Relaxed structures from a DFT study of the etch step (*C)3CH + NF2(g) → (*C)3C• + NHF2(g) (NF2• taking H) on diamond(111), with one H on each top C atom

They can include metastable forms, forms that only their symmetry keeps from distorting, and reference structures, such as a clean host or a free molecule. Many lattices were held, and may come from another functional. Learned potentials proposed many of the starting structures, and made any amorphous part.

A slab (96 C, 2 F, 32 H and 1 N atoms, net moment 1 μB), relaxed in r2SCAN+rVV10 with the first 48 atoms held:
131
Lattice="10.0616 0 0 -5.0308 8.7136 0 0 0 22.5" pbc="T T F"
H 1.258 0.726 6
H 3.773 0.726 6
H 6.288 0.726 6
H 8.804 0.726 6
H 0 2.905 6
H 2.515 2.905 6
H 5.031 2.905 6
H 7.546 2.905 6
H -1.258 5.083 6
H 1.258 5.083 6
H 3.773 5.083 6
H 6.288 5.083 6
H -2.515 7.261 6
H 0 7.261 6
H 2.515 7.261 6
H 5.031 7.261 6
C 1.258 0.726 7.101
C 3.773 0.726 7.101
C 6.288 0.726 7.101
C 8.804 0.726 7.101
C 0 2.905 7.101
C 2.515 2.905 7.101
C 5.031 2.905 7.101
C 7.546 2.905 7.101
C -1.258 5.083 7.101
C 1.258 5.083 7.101
C 3.773 5.083 7.101
C 6.288 5.083 7.101
C -2.515 7.261 7.101
C 0 7.261 7.101
C 2.515 7.261 7.101
C 5.031 7.261 7.101
C 0 0 7.615
C 2.515 0 7.615
C 5.031 0 7.615
C 7.546 0 7.615
C -1.258 2.178 7.615
C 1.258 2.178 7.615
C 3.773 2.178 7.615
C 6.288 2.178 7.615
C -2.515 4.357 7.615
C 0 4.357 7.615
C 2.515 4.357 7.615
C 5.031 4.357 7.615
C -3.773 6.535 7.615
C -1.258 6.535 7.615
C 1.258 6.535 7.615
C 3.773 6.535 7.615
C 0 0 9.154
C 2.515 0 9.154
C 5.031 0 9.154
C 7.546 0 9.154
C -1.258 2.178 9.154
C 1.258 2.178 9.154
C 3.773 2.178 9.154
C 6.289 2.178 9.154
C -2.515 4.357 9.154
C 0 4.357 9.154
C 2.516 4.357 9.154
C 5.031 4.357 9.154
C -3.773 6.535 9.154
C -1.258 6.535 9.154
C 1.258 6.535 9.154
C 3.773 6.535 9.154
C 0 1.452 9.666
C 2.515 1.452 9.666
C 5.031 1.452 9.666
C 7.546 1.452 9.666
C -1.258 3.631 9.666
C 1.258 3.631 9.666
C 3.773 3.631 9.666
C 6.288 3.631 9.667
C -2.515 5.809 9.666
C 0 5.809 9.666
C 2.515 5.809 9.665
C 5.031 5.809 9.666
C -3.773 7.987 9.667
C -1.258 7.988 9.666
C 1.258 7.988 9.666
C 3.773 7.988 9.666
C 0 1.452 11.214
C 2.516 1.452 11.213
C 5.031 1.453 11.214
C 7.546 1.452 11.214
C -1.258 3.631 11.213
C 1.258 3.631 11.212
C 3.773 3.631 11.213
C 6.288 3.631 11.214
C -2.515 5.809 11.214
C 0 5.809 11.212
C 2.516 5.809 11.212
C 5.031 5.809 11.213
C -3.773 7.987 11.214
C -1.257 7.988 11.213
C 1.258 7.988 11.213
C 3.773 7.987 11.214
C 1.258 0.726 11.701
C 3.773 0.726 11.701
C 6.289 0.726 11.701
C 8.804 0.726 11.701
C 0 2.905 11.701
C 2.516 2.905 11.7
C 5.03 2.905 11.702
C 7.546 2.905 11.701
C -1.257 5.083 11.701
C 1.258 5.083 11.698
C 3.773 5.083 11.7
C 6.289 5.083 11.701
C -2.515 7.261 11.701
C 0 7.261 11.701
C 2.515 7.261 11.7
C 5.031 7.261 11.702
H 1.258 0.728 12.807
H 3.773 0.726 12.807
H 6.289 0.726 12.807
H 8.804 0.726 12.807
H 0.001 2.906 12.807
H 2.515 2.905 12.807
H 5.028 2.906 12.808
H 7.547 2.905 12.807
H -1.255 5.083 12.807
H 1.257 5.082 12.803
H 3.771 5.084 12.807
H 6.288 5.083 12.807
H -2.513 7.261 12.808
H 0.001 7.261 12.807
H 2.516 7.259 12.807
H 5.028 7.26 12.809
F 1.707 4.136 15.4
N 2.011 5.462 15.364
F 0.787 6.058 15.362

A slab (96 C, 2 F, 32 H and 1 N atoms, net moment 1 μB), relaxed in r2SCAN+rVV10 with the first 48 atoms held:
131
Lattice="10.0616 0 0 -5.0308 8.7136 0 0 0 22.5" pbc="T T F"
H 1.258 0.726 6
H 3.773 0.726 6
H 6.288 0.726 6
H 8.804 0.726 6
H 0 2.905 6
H 2.515 2.905 6
H 5.031 2.905 6
H 7.546 2.905 6
H -1.258 5.083 6
H 1.258 5.083 6
H 3.773 5.083 6
H 6.288 5.083 6
H -2.515 7.261 6
H 0 7.261 6
H 2.515 7.261 6
H 5.031 7.261 6
C 1.258 0.726 7.101
C 3.773 0.726 7.101
C 6.288 0.726 7.101
C 8.804 0.726 7.101
C 0 2.905 7.101
C 2.515 2.905 7.101
C 5.031 2.905 7.101
C 7.546 2.905 7.101
C -1.258 5.083 7.101
C 1.258 5.083 7.101
C 3.773 5.083 7.101
C 6.288 5.083 7.101
C -2.515 7.261 7.101
C 0 7.261 7.101
C 2.515 7.261 7.101
C 5.031 7.261 7.101
C 0 0 7.615
C 2.515 0 7.615
C 5.031 0 7.615
C 7.546 0 7.615
C -1.258 2.178 7.615
C 1.258 2.178 7.615
C 3.773 2.178 7.615
C 6.288 2.178 7.615
C -2.515 4.357 7.615
C 0 4.357 7.615
C 2.515 4.357 7.615
C 5.031 4.357 7.615
C -3.773 6.535 7.615
C -1.258 6.535 7.615
C 1.258 6.535 7.615
C 3.773 6.535 7.615
C 0 0 9.155
C 2.515 0 9.154
C 5.031 0 9.154
C 7.546 0 9.154
C -1.258 2.178 9.154
C 1.258 2.176 9.154
C 3.773 2.178 9.154
C 6.288 2.178 9.154
C -2.516 4.357 9.154
C -0.001 4.356 9.155
C 2.516 4.356 9.155
C 5.031 4.357 9.154
C -3.773 6.535 9.155
C -1.26 6.536 9.154
C 1.258 6.536 9.155
C 3.775 6.536 9.154
C 0 1.452 9.667
C 2.516 1.452 9.667
C 5.031 1.452 9.667
C 7.546 1.452 9.667
C -1.259 3.63 9.667
C 1.258 3.629 9.659
C 3.774 3.63 9.668
C 6.289 3.631 9.667
C -2.516 5.809 9.667
C -0.002 5.81 9.659
C 2.517 5.81 9.659
C 5.031 5.809 9.667
C -3.773 7.987 9.667
C -1.258 7.988 9.667
C 1.258 7.988 9.667
C 3.773 7.988 9.667
C 0 1.453 11.214
C 2.515 1.452 11.214
C 5.031 1.452 11.214
C 7.546 1.453 11.214
C -1.259 3.63 11.214
C 1.257 3.631 11.227
C 3.774 3.63 11.215
C 6.289 3.631 11.214
C -2.515 5.809 11.214
C 0 5.809 11.227
C 2.514 5.808 11.227
C 5.031 5.809 11.214
C -3.773 7.988 11.215
C -1.258 7.987 11.213
C 1.257 7.989 11.214
C 3.773 7.987 11.214
C 1.257 5.083 11.601
C 1.258 0.727 11.703
C 3.773 0.726 11.702
C 6.289 0.727 11.702
C 8.804 0.726 11.702
C -0.005 2.904 11.707
C 2.519 2.904 11.707
C 5.032 2.904 11.702
C 7.546 2.904 11.703
C -1.26 5.08 11.707
C 3.776 5.08 11.707
C 6.289 5.083 11.702
C -2.515 7.261 11.703
C 0.001 7.266 11.706
C 2.514 7.265 11.706
C 5.031 7.261 11.703
H 1.257 0.728 12.808
H 3.773 0.726 12.808
H 6.288 0.726 12.808
H 8.804 0.726 12.808
H -0.01 2.898 12.81
H 2.524 2.896 12.811
H 5.035 2.903 12.807
H 7.548 2.905 12.808
H -1.267 5.078 12.811
H 3.786 5.078 12.812
H 6.289 5.083 12.808
H -2.513 7.261 12.808
H -0.004 7.275 12.809
H 2.517 7.275 12.811
H 5.03 7.261 12.808
H 1.317 5.121 13.533
N 1.404 5.165 14.596
F 1.132 3.818 14.911
F 0.187 5.806 14.907

A slab (96 C, 2 F, 32 H and 1 N atoms, net moment 1 μB), relaxed in r2SCAN+rVV10 with the first 48 atoms held:
131
Lattice="10.0616 0 0 -5.0308 8.7136 0 0 0 22.5" pbc="T T F"
H 1.258 0.726 6
H 3.773 0.726 6
H 6.288 0.726 6
H 8.804 0.726 6
H 0 2.905 6
H 2.515 2.905 6
H 5.031 2.905 6
H 7.546 2.905 6
H -1.258 5.083 6
H 1.258 5.083 6
H 3.773 5.083 6
H 6.288 5.083 6
H -2.515 7.261 6
H 0 7.261 6
H 2.515 7.261 6
H 5.031 7.261 6
C 1.258 0.726 7.101
C 3.773 0.726 7.101
C 6.288 0.726 7.101
C 8.804 0.726 7.101
C 0 2.905 7.101
C 2.515 2.905 7.101
C 5.031 2.905 7.101
C 7.546 2.905 7.101
C -1.258 5.083 7.101
C 1.258 5.083 7.101
C 3.773 5.083 7.101
C 6.288 5.083 7.101
C -2.515 7.261 7.101
C 0 7.261 7.101
C 2.515 7.261 7.101
C 5.031 7.261 7.101
C 0 0 7.615
C 2.515 0 7.615
C 5.031 0 7.615
C 7.546 0 7.615
C -1.258 2.178 7.615
C 1.258 2.178 7.615
C 3.773 2.178 7.615
C 6.288 2.178 7.615
C -2.515 4.357 7.615
C 0 4.357 7.615
C 2.515 4.357 7.615
C 5.031 4.357 7.615
C -3.773 6.535 7.615
C -1.258 6.535 7.615
C 1.258 6.535 7.615
C 3.773 6.535 7.615
C 0 0 9.154
C 2.515 0 9.154
C 5.031 0 9.154
C 7.546 0 9.154
C -1.258 2.178 9.154
C 1.258 2.178 9.154
C 3.773 2.178 9.154
C 6.288 2.178 9.154
C -2.515 4.357 9.154
C 0 4.357 9.154
C 2.515 4.357 9.154
C 5.031 4.357 9.154
C -3.773 6.535 9.154
C -1.258 6.535 9.154
C 1.258 6.535 9.154
C 3.773 6.535 9.154
C 0 1.452 9.666
C 2.515 1.452 9.666
C 5.031 1.452 9.667
C 7.546 1.452 9.666
C -1.258 3.631 9.666
C 1.258 3.631 9.666
C 3.773 3.631 9.666
C 6.288 3.631 9.667
C -2.516 5.809 9.666
C 0 5.809 9.666
C 2.515 5.809 9.666
C 5.031 5.809 9.667
C -3.773 7.987 9.667
C -1.258 7.988 9.666
C 1.258 7.988 9.666
C 3.773 7.987 9.666
C 0 1.452 11.214
C 2.515 1.452 11.214
C 5.031 1.452 11.214
C 7.546 1.452 11.214
C -1.258 3.631 11.213
C 1.257 3.631 11.212
C 3.773 3.631 11.214
C 6.288 3.631 11.214
C -2.516 5.809 11.214
C 0 5.809 11.212
C 2.515 5.809 11.212
C 5.031 5.809 11.214
C -3.773 7.987 11.214
C -1.258 7.987 11.214
C 1.258 7.987 11.213
C 3.773 7.987 11.214
C 1.257 0.726 11.701
C 3.773 0.726 11.701
C 6.288 0.726 11.701
C 8.804 0.726 11.701
C 0 2.905 11.701
C 2.515 2.905 11.701
C 5.031 2.905 11.701
C 7.546 2.905 11.701
C -1.258 5.083 11.701
C 1.257 5.083 11.698
C 3.772 5.083 11.701
C 6.288 5.083 11.701
C -2.516 7.261 11.701
C 0 7.261 11.701
C 2.515 7.261 11.701
C 5.031 7.261 11.701
H 1.257 0.727 12.808
H 3.773 0.726 12.808
H 6.288 0.726 12.807
H 8.804 0.726 12.807
H 0 2.905 12.807
H 2.514 2.906 12.807
H 5.03 2.905 12.807
H 7.546 2.905 12.807
H -1.256 5.083 12.807
H 1.257 5.083 12.803
H 3.771 5.083 12.807
H 6.288 5.083 12.808
H -2.515 7.261 12.808
H 0.001 7.26 12.807
H 2.514 7.26 12.807
H 5.03 7.261 12.808
N 1.808 4.73 15.298
F 0.557 4.201 15.383
F 1.583 6.07 15.386

A slab (96 C, 2 F, 32 H and 1 N atoms, net moment 1 μB), relaxed in r2SCAN+rVV10 with the first 48 atoms held:
131
Lattice="10.0616 0 0 -5.0308 8.7136 0 0 0 22.5" pbc="T T F"
H 1.258 0.726 6
H 3.773 0.726 6
H 6.288 0.726 6
H 8.804 0.726 6
H 0 2.905 6
H 2.515 2.905 6
H 5.031 2.905 6
H 7.546 2.905 6
H -1.258 5.083 6
H 1.258 5.083 6
H 3.773 5.083 6
H 6.288 5.083 6
H -2.515 7.261 6
H 0 7.261 6
H 2.515 7.261 6
H 5.031 7.261 6
C 1.258 0.726 7.101
C 3.773 0.726 7.101
C 6.288 0.726 7.101
C 8.804 0.726 7.101
C 0 2.905 7.101
C 2.515 2.905 7.101
C 5.031 2.905 7.101
C 7.546 2.905 7.101
C -1.258 5.083 7.101
C 1.258 5.083 7.101
C 3.773 5.083 7.101
C 6.288 5.083 7.101
C -2.515 7.261 7.101
C 0 7.261 7.101
C 2.515 7.261 7.101
C 5.031 7.261 7.101
C 0 0 7.615
C 2.515 0 7.615
C 5.031 0 7.615
C 7.546 0 7.615
C -1.258 2.178 7.615
C 1.258 2.178 7.615
C 3.773 2.178 7.615
C 6.288 2.178 7.615
C -2.515 4.357 7.615
C 0 4.357 7.615
C 2.515 4.357 7.615
C 5.031 4.357 7.615
C -3.773 6.535 7.615
C -1.258 6.535 7.615
C 1.258 6.535 7.615
C 3.773 6.535 7.615
C 0 0 9.154
C 2.515 0 9.154
C 5.031 0 9.154
C 7.546 0 9.154
C -1.258 2.178 9.154
C 1.258 2.178 9.154
C 3.773 2.178 9.154
C 6.289 2.178 9.154
C -2.515 4.357 9.154
C 0 4.357 9.154
C 2.516 4.357 9.154
C 5.031 4.357 9.154
C -3.773 6.535 9.154
C -1.258 6.535 9.154
C 1.258 6.535 9.154
C 3.773 6.535 9.154
C 0 1.452 9.666
C 2.515 1.452 9.666
C 5.031 1.452 9.666
C 7.546 1.452 9.666
C -1.258 3.631 9.666
C 1.258 3.631 9.666
C 3.773 3.631 9.666
C 6.288 3.631 9.666
C -2.516 5.809 9.666
C 0 5.809 9.666
C 2.515 5.809 9.665
C 5.031 5.809 9.666
C -3.773 7.987 9.666
C -1.258 7.988 9.666
C 1.258 7.988 9.666
C 3.773 7.987 9.666
C 0 1.452 11.213
C 2.515 1.452 11.213
C 5.031 1.452 11.213
C 7.546 1.452 11.213
C -1.258 3.631 11.213
C 1.258 3.63 11.212
C 3.773 3.631 11.213
C 6.289 3.631 11.213
C -2.515 5.809 11.213
C 0 5.809 11.212
C 2.515 5.809 11.212
C 5.031 5.809 11.214
C -3.773 7.987 11.214
C -1.258 7.987 11.213
C 1.258 7.987 11.212
C 3.773 7.987 11.214
C 1.258 0.726 11.7
C 3.773 0.726 11.701
C 6.288 0.726 11.701
C 8.804 0.726 11.701
C 0 2.904 11.7
C 2.515 2.905 11.7
C 5.031 2.904 11.701
C 7.546 2.905 11.701
C -1.258 5.083 11.701
C 1.258 5.083 11.697
C 3.773 5.083 11.7
C 6.288 5.083 11.701
C -2.515 7.261 11.701
C 0 7.262 11.7
C 2.515 7.261 11.7
C 5.031 7.261 11.701
H 1.258 0.726 12.807
H 3.773 0.726 12.807
H 6.288 0.725 12.807
H 8.804 0.726 12.807
H 0 2.905 12.806
H 2.514 2.905 12.807
H 5.031 2.904 12.807
H 7.547 2.905 12.807
H -1.258 5.083 12.807
H 1.26 5.085 12.802
H 3.771 5.084 12.807
H 6.289 5.083 12.807
H -2.514 7.261 12.807
H 0 7.263 12.805
H 2.513 7.259 12.807
H 5.03 7.261 12.807
F 0.329 4.31 15.283
N 0.968 5.512 15.284
F -0.058 6.406 15.303
